Calculated properties

| Formula | Case | Functional | Remark | Result |
|---|---|---|---|---|
| am-InGaZnO4 | O atom (of a hydroxyl; neighbours Zn at 2.08 Å (which has 4 O), In at 2.22 Å (6 O), Zn at 2.26 Å (5 O); H at 0.969 Å; 0.97 Å from the defect) at interstitial H (charge -1; as a hydroxyl; nearest metals Zn at 2.4 Å, Zn at 2.5 Å, In at 2.6 Å, Zn at 3.0 Å and Ga at 3.4 Å) | LAK ΔSCF on r²SCAN geometries | a learned potential made the glass; metals trap two of the electrons, and in HSE06 such forms are almost never as stable as charge +1; without the cell's charged background, about 0.2 eV higher per unit of positive charge | O 1s chemical shift in binding energy, referenced to the average of all O sites in the defect-free film 1.27 eV |
| a-Al2O3-coated a-InGaZnO4 | O atom (bonded to 1 Ga at 1.87 Å, 2 Zn at 2.04 to 2.17 Å and 1 In at 2.17 Å; 3.5 Å from the defect's centre; 4.1 Å into the amorphous InGaZnO4 from the interface) at interstitial H (charge +1; 4.7 Å into the amorphous InGaZnO4 from the interface) in a stack | HSE06 ΔSCF | atoms' shifts narrowly missed their lab check; one small model of the interface; includes a wider rearrangement of the stack; not converged with the cell's size | O 1s BE shift vs. the same atom without the defect 0.44 eV |
| adsorbate-free Ru(0001) | O atom (bonded to C and Hf) of intact adsorbed Hf(OMe)4, surface coverage 0.99 nm⁻² | PBEsol ΔSCF on r²SCAN+rVV10 geometries | not checked against measurements; the hole is probably overscreened in this small cell | core-level O 1s binding-energy shift (relative to O bonded to C and Hf in gaseous Hf(OMe)4, after adding the adsorbate-free surface's work function) -0.43 eV |
| a-SiO2 (4.1 OH/nm²) | O atom (in a molecule with no bond to the surface; bonded to H and P) of intact adsorbed BuPO3H2, surface coverage 0.69 nm⁻² | r²SCAN ΔSCF on r²SCAN+rVV10 geometries | not checked against measurements; one small patch, and a learned potential made the glass; the surface is metastable, as it has a lower form | core-level O 1s binding-energy shift (relative to O bonded to H and P in gaseous BuPO3H2) 0.05 eV; initial-state part of the O 1s shift (relative to O bonded to H and P in gaseous BuPO3H2) 0.68 eV; final-state (screening) part of the O 1s shift (relative to O bonded to H and P in gaseous BuPO3H2) -0.63 eV |
| O-terminated TiN(111) (1 ML of O on the sites of the next N layer, with H on one third of the O atoms) | O atom (in C5H14AlO; bonded to H, C and Al; donating an H bond to O) of reacted AlMe2(OiPr) (turned into C5H14AlO (with H from the slab, on O)), surface coverage 1.08 nm⁻² | r²SCAN ΔSCF on r²SCAN+rVV10 geometries | not checked against measurements; an idealized termination; other products may be lower; the hole is probably overscreened in this small cell | core-level O 1s binding-energy shift (relative to O bonded to C and Al in gaseous AlMe2(OiPr), after adding the adsorbate-free surface's work function) 0.37 eV; final-state (screening) part of the O 1s shift (relative to O bonded to C and Al in gaseous AlMe2(OiPr), after adding the adsorbate-free surface's work function) -1.27 eV |
| am-In2O3 | O atom (of a hydroxyl; neighbours In at 2.14 Å (which has 5 O), In at 2.25 Å (6 O); H at 0.989 Å; 0.99 Å from the defect) at interstitial H (charge +1; as a hydroxyl; nearest metals In at 2.7 Å, In at 2.7 Å, In at 2.8 Å, In at 3.1 Å and In at 3.3 Å) | r²SCAN ΔSCF | a learned potential made the glass; includes a lasting rearrangement of the glass; without the cell's charged background, about 0.2 eV higher per unit of positive charge | O 1s chemical shift in binding energy, referenced to the average of all O sites in the defect-free film 1.22 eV |
| clean α-Al2O3(0001) surface | O atom (bonded to C and Ti, and to Al of the surface; one of 3 alike) of intact adsorbed Ti(OiPr)4, surface coverage 0.73 nm⁻² | HSE06 ΔSCF on r²SCAN+rVV10 geometries | not checked against measurements | core-level O 1s binding-energy shift (relative to O bonded to C and Ti in gaseous Ti(OiPr)4) 0.57 eV |
| monoclinic hafnium dioxide | O vacancy defect complexed with Zr on the Hf site, charge +2, on the O site with 3 Hf at 2.04 to 2.14 Å, atom: O with 2 Hf at 2.03 to 2.15 Å and 1 Zr at 2.12 Å, 2.1 Å from the defect | r²SCAN ΔSCF | such values missed their lab check | O 1s BE shift referenced to the same crystallographic site in the pristine host 0.66 eV; O 1s core-level binding energy shift relative to the average over O sites in the perfect crystal 0.42 eV; initial-state contribution to the O 1s core-level shift relative to the same site in the perfect crystal 0.75 eV; final-state relaxation contribution to the O 1s BE shift from the perfect-lattice value at the same site -0.09 eV |